When wurtzite CdS is calculated with r2SCAN+rVV10, the ΔEf is -0.8 eV atom⁻¹. Experiment gives it a formation enthalpy of -161.9 kJ/mol (single crystal, 298 K).
We ran r2SCAN+rVV10 on CaF [P4/nmm] and found that its ΔEf is -3.2 eV atom⁻¹.
When Bi3Te2Se [P-3m1] is calculated with r2SCAN+rVV10, the ΔEf is -0.3 eV atom⁻¹.
We ran r2SCAN+U on Ca₂Fe₂O₇ [Fd-3m] and found that its ΔEf is -1.9 eV atom⁻¹.
When double perovskite Sr₂ScNbO₆ [P2₁/c] is calculated with r2SCAN, the ΔEf is -3.4 eV atom⁻¹.
We ran r2SCAN+rVV10 on NaSrSnNbO₆ [P2₁] and found that its ΔEf is -2.7 eV atom⁻¹.
When Cu₅Zn₈ [I-43m] is calculated with r2SCAN+rVV10, the ΔEf is -0.1 eV atom⁻¹. As measured, it has a formation enthalpy of -158 kJ/mol (298 K).
When HoFeCo [Imma] is calculated with r2SCAN, the ΔEf is -0.1 eV atom⁻¹.
When LiCd2InSe4 [Pmn21] is calculated with r2SCAN, the ΔEf is -0.9 eV atom⁻¹.
When AlZr3N2 [P63/mmc] is calculated with r2SCAN, the ΔEf is -1.4 eV atom⁻¹.
We ran r2SCAN on LiLa₃Ge₃ [C2/m] and found that its ΔEf is -0.9 eV atom⁻¹.
When Rh₃Cu₂Sb [P-3m1] is calculated with r2SCAN+rVV10, the ΔEf is -0.2 eV atom⁻¹.
When NbMn2P12 [C2/c] is calculated with r2SCAN+rVV10, the ΔEf is -0.4 eV atom⁻¹.
We ran HSE06+D3 on ZnSnC₈O₈N₁₂H₂₀Cl₄ [P1] (non-spin-polarized) and found that its ΔEf is -0.7 eV atom⁻¹.
We ran r2SCAN+rVV10 on BaVN₂ [P4/nmm] (non-spin-polarized) and found that its ΔEf is -1.2 eV atom⁻¹.
When HgCdSeS [R3m] is calculated with HSE06+D3, the ΔEf is -0.5 eV atom⁻¹.